First-principles data

Si (space group Fd-3m), Mn on Si's site at the perfect 60° dislocation, Burgers vector 1/2⟨110⟩, line along ⟨110⟩, glide plane (111), core structure: glide set, with a 5/7 ring and its core atoms paired along the line, one defect per 15.4 Å of line
functional: r2SCAN
remark: this method missed its lab check; the clean dislocation would itself be charged
Eb to the dislocation (q = 0, Eb > 0 attractive): 1.38 eV

SiC (space group P63mc), Nb on Si's site at the C core of the basal 30° Shockley partial, 4H polytype, Burgers vector 1/3⟨1-100⟩, line along ⟨11-20⟩, glide plane (0001), core structure: glide set, with its core atoms paired along the line, one defect per 12.3 Å of line
functional: HSE06 on r2SCAN geometries
remark: the same calculation in r2SCAN missed its lab check in Si; the core shifts or is rebuilt, so it depends on the defects' spacing
Eb to the dislocation (Eb > 0 attractive), EF at midgap, q_core = -1, q_bulk = +1: 0.95 eV
Eb to the dislocation (q = +1, Eb > 0 attractive): 0.79 eV
Eb to the dislocation (q = -1, Eb > 0 attractive): 2.72 eV